With r2SCAN meta-GGA, we obtain for Hf$_{4}$C$_{2}$SbTe in P-6m2, No. 187 a Hf 5d projected DOS at the Fermi level (states/eV per Hf atom) of 0.38, a C 2p projected DOS at the Fermi level (states/eV per C atom) of 0.063, a Sb 5s projected DOS at the Fermi level (states/eV per Sb atom) of 0.014, a Sb 5p projected DOS at the Fermi level (states/eV per Sb atom) of 0.61, a Te 5s projected DOS at the Fermi level (states/eV per Te atom) of 0.010 and a Te 5p projected DOS at the Fermi level (states/eV per Te atom) of 0.059.